Calculated properties

(101) surface of α-cristobalite SiO₂ with a single-silanol density of 4.9 nm⁻², surface O atom (bonded to Si, and to Nb of the adsorbate; 0.1 Å below the adsorbate-free surface's top heavy atom) beside reacted Nb(NtBu)(NEt2)3 (turned into C16H41N4Nb (with H2 from the slab, on O)), at a coverage of 0.61/nm²; r²SCAN+rVV10 (remark: other products may be lower); bond length O-Si 1.61 Å; bond length O-Nb (to the adsorbate) 2.01 Å